Computed values

formula	theory	remark	result
carbon diffusion in bulk body-centered cubic tungsten	GGA-PBEsol	the same calculation in r2SCAN missed its lab check	migration barrier of the interstitial C 1.56 eV
C diffusion along the Σ5 (001) twist grain boundary in fcc Rh	r²SCAN	this method missed its lab check; may depend on the cell's width	activation energy for migration of interstitial C along [1̄30] 1.02 eV